tetragonal Al2NiNb (No. 119), (100) surface, film 7.6 angstroms in thickness by PBE → surface energy 1.8 J/m²